DFT results

Ca3CuIrO6 (C2/c, #15), temp. 300 K / r2SCAN / v_median of heat carriers along the axis of largest κ: 2.4 km/s / median relaxation time τ of the heat carriers in the direction of maximum thermal conductivity: 5.3 ps
BaCo2(PO4)2 (R-3, #148), temp. 300 K / r2SCAN+U / v_median of heat carriers along the axis of largest κ: 2.3 km/s / median relaxation time τ of the heat carriers in the direction of maximum thermal conductivity: 5.4 ps